First-principles data

At the HSE06 level, Rb2NaGaSb2 (Ibam) shows a calculated direct gap Eg^dir of 1.35 eV.
At the HSE06 level, Tl2HgI4 (I-42m) shows a calculated direct gap Eg^dir of 2.10 eV.